First-principles data

NaInSn2P4 (I-4, #82) by r2SCAN => formation enthalpy -0.18 eV per atom